Q: What does HSE06 hybrid DFT give for the MgPt2Al(110) surface (P4/mmm) (8.2 Å slab)?
A: The DOS within ~0.2 eV of EF is 0.309 states/eV per atom.

Task: estimate the DFT (PBEsol) result for Ti4AuZn (P4/mmm).
Answer: DOS within ~0.2 eV of EF 0.697 states/eV per atom, arithmetic mean of the Voigt and Reuss shear moduli 58.91 GPa, polycrystalline Young's modulus (Hill) 154.4 GPa, single-crystal elastic constant C11 213.6 GPa, single-crystal elastic constant C12 70.91 GPa and single-crystal elastic constant C13 125.2 GPa

Task: estimate the r2SCAN meta-GGA result for the Ni6SnTeSe(100) surface (I4mm) (3.7 Å slab).
Answer: DOS within ~0.2 eV of EF 1.103 states/eV per atom

Task: estimate the r2SCAN meta-GGA result for the Ta4Rh(110) surface (I4/m) (5.0 Å slab).
Answer: DOS within ~0.2 eV of EF 1.441 states/eV per atom

Q: What does SOGGA give for the IrAu2Zn5(100) surface (I4/mmm) (8.0 Å slab)?
A: The DOS within ~0.2 eV of EF is 0.279 states/eV per atom.

Q: What does DFT (PBEsol) give for Sc3AuIn2 (P4/mmm)?
A: The DOS within ~0.2 eV of EF is 0.821 states/eV per atom.

Q: What does r2SCAN+SOC give for Sr4Ca3 (I4/mmm)?
A: The DOS within ~0.2 eV of EF is 1.464 states/eV per atom.

Q: What does HSE06 hybrid DFT give for the ScPdGa(11-20) surface (P-6m2) (8.7 Å slab)?
A: The DOS within ~0.2 eV of EF is 0.483 states/eV per atom.

Task: estimate the vdW-DF result for the SrLaAgIn(110) surface (F-43m) (11.0 Å slab).
Answer: DOS within ~0.2 eV of EF 0.754 states/eV per atom

Q: What does HSE06 hybrid DFT give for the (110) surface of La3Zn2Al (P4/mmm) (13.0 Å film)?
A: The DOS within ~0.2 eV of EF is 0.605 states/eV per atom.

Task: estimate the r2SCAN+SOC result for the LaPtAuAl2(100) surface (P4/nmm) (6.6 Å slab).
Answer: DOS within ~0.2 eV of EF 0.658 states/eV per atom

Q: What does DFT (PBEsol) give for the LiCaSn(11-20) surface (P-6m2) (4.9 Å slab)?
A: The DOS within ~0.2 eV of EF is 0.489 states/eV per atom.

Task: estimate the r2SCAN+rVV10 result for the V5Mn6Ge(010) surface (Cmmm) (18.1 Å slab) (remark: doubtful).
Answer: DOS within ~0.2 eV of EF 0.477 states/eV per atom, degree of spin polarisation around EF 12.16 % and highest spin magnetic moment among all atomic sites 3.556 Bohr magnetons

Task: estimate the r2SCAN+D3(BJ)-ATM result for the (10-10) surface of Sc4IrCu2Zn (R-3m) (5.3 Å film).
Answer: DOS within ~0.2 eV of EF 0.818 states/eV per atom

Q: What does DFT (PBEsol) give for the (100) surface of Ir2NiO6 (P42/mnm) (6.6 Å film)?
A: The DOS within ~0.2 eV of EF is 0.687 states/eV per atom, the degree of spin polarisation around EF is -18.38 % and the highest spin magnetic moment among all atomic sites is 0.658 Bohr magnetons.

Task: estimate the r2SCAN meta-GGA result for the Ni3Cu2(10-11) surface (R-3m) (4.3 Å slab).
Answer: DOS within ~0.2 eV of EF 0.748 states/eV per atom, degree of spin polarisation around EF -56.07 % and highest spin magnetic moment among all atomic sites 0.902 Bohr magnetons

Q: What does r2SCAN+rVV10 give for the Pd4NiIn5(110) surface (P4/mmm) (9.0 Å slab)?
A: The DOS within ~0.2 eV of EF is 0.383 states/eV per atom.

Q: What does rev-vdW-DF2 give for the Mg3Ni2In2(10-11) surface (R-3m) (11.5 Å slab)?
A: The DOS within ~0.2 eV of EF is 0.482 states/eV per atom.

Task: estimate the r2SCAN+SOC result for the Zr2RhAu6(010) surface (C2/m) (7.7 Å slab).
Answer: DOS within ~0.2 eV of EF 0.585 states/eV per atom

Task: estimate the r2SCAN meta-GGA result for the RhNi3(001) surface (Pmmn) (8.8 Å slab).
Answer: DOS within ~0.2 eV of EF 1.176 states/eV per atom, degree of spin polarisation around EF -69.82 % and highest spin magnetic moment among all atomic sites 1.068 Bohr magnetons

Q: What does r2SCAN+SOC give for the (100) surface of ZrNb2VN4 (Imm2) (7.4 Å film)?
A: The DOS within ~0.2 eV of EF is 0.545 states/eV per atom.

Q: What does DFT-LDA give for the Sc8FeCu2(110) surface (C2/m) (4.5 Å slab)?
A: The DOS within ~0.2 eV of EF is 1.403 states/eV per atom.

Q: What does EV93 give for the (10-10) surface of MgLaCu (P-62m) (6.6 Å film)?
A: The DOS within ~0.2 eV of EF is 0.877 states/eV per atom.

Task: estimate the DFT-LDA result for a slab model of the (010) surface of Ni5Si (approximately 11 Å thick, with Cu on the outermost Ni sites).
Answer: DOS within ~0.2 eV of EF 0.869 states/eV per atom

Task: estimate the PBEsol+SOC result for CrMnIrSi (F-43m) (remark: doubtful).
Answer: DOS within ~0.2 eV of EF 0.294 states/eV per atom, highest spin magnetic moment among all atomic sites 2.795 Bohr magnetons and largest magnitude of the atomic orbital moment μL 0.050 Bohr magnetons

Task: estimate the DFT (PBEsol) result for the Ca6Zn5Sn(100) surface (Immm) (7.7 Å slab).
Answer: DOS within ~0.2 eV of EF 0.751 states/eV per atom

Task: estimate the HSE06 hybrid DFT result for a slab model of the (010) surface of Pd6AuZn2 (~11 Å thick ({001} of the parent tetragonal lattice), outermost Pd replaced by Ni).
Answer: DOS within ~0.2 eV of EF 0.287 states/eV per atom, degree of spin polarisation around EF -8.27 % and highest spin magnetic moment among all atomic sites 0.990 Bohr magnetons

Q: What does HISS give for a (110) film of RhCo (about 9 Å thick ({100} on the underlying cubic axes), with Ni for the outermost Co) (remark: doubtful)?
A: The DOS within ~0.2 eV of EF is 0.342 states/eV per atom.

Q: What does optB88-vdW give for the (110) surface of Zr2AuAg (P4mm) (4.9 Å film)?
A: The DOS within ~0.2 eV of EF is 1.189 states/eV per atom.

Q: What does r2SCAN+rVV10 give for the MgFe4Sn6(100) surface (I-42m) (9.8 Å slab)?
A: The DOS within ~0.2 eV of EF is 0.443 states/eV per atom and the highest spin magnetic moment among all atomic sites is 2.893 Bohr magnetons.

Task: estimate the HISS result for a slab model of the (10-10) surface of Hf2Co3Ge (about 9 Å thick, orientation given in the ordered crystal's axes, with manganese in place of the outermost cobalt).
Answer: DOS within ~0.2 eV of EF 0.235 states/eV per atom, degree of spin polarisation around EF 2.06 % and highest spin magnetic moment among all atomic sites 4.295 Bohr magnetons

Q: What does r2SCAN+D3(BJ)-ATM+SOC give for the YRhPdIn(110) surface (F-43m) (9.4 Å slab)?
A: The DOS within ~0.2 eV of EF is 0.511 states/eV per atom.